Calculated properties

formula  symmetry  system  method  result
γ-TaNO  -  (001) biaxial strain, ε = -1.6%  DFT (r2SCAN)  orientationally averaged effective hole mass (harmonic average) 1.008 m₀; strain energy per atom 11.32 meV/atom; mean in-plane normal stress in the tension-positive convention -8.176 GPa
trigonal hafnium tin platinum selenide (HfSnPtSe6)  P3m1, no. 156  uniaxially strained by -1% along [1-100]  PBE+D3(BJ)  V/N 23.3 Å³ per atom